Computed values

1. monoclinic CsCuHfSe3 [P21/m]: HSE06 formation energy -1.30 eV/atom
2. SrAu2SiS4 [I222]: r2SCAN formation energy -0.93 eV/atom
3. hexagonal Sc6GeS5 [P6322]: PBEsol formation energy -1.83 eV/atom
4. triclinic Ca2Si3O8 [P-1]: HSE06 formation energy -3.07 eV/atom
5. monoclinic Gd8RhTa7O32 [C2]: r2SCAN formation energy -3.31 eV/atom
6. cubic Ca6Mg23 [Fm-3m]: PBEsol formation energy -0.07 eV/atom
7. hexagonal BaBe13 [P-6]: r2SCAN formation energy 0.06 eV/atom
8. trigonal LaMg2P2 [P-3m1]: r2SCAN formation energy -1.15 eV/atom
9. orthorhombic Tm5PdGe2 [Cmcm]: r2SCAN formation energy -0.86 eV/atom
10. tetragonal Ba4Mg3AsO [I4/mcm]: r2SCAN+rVV10 formation energy -0.94 eV/atom
11. orthorhombic Mo2TcGe3Si3 [P212121]: r2SCAN formation energy -0.30 eV/atom
12. Lu2Zr3S9 [R-3m]: r2SCAN+rVV10 formation energy -1.96 eV/atom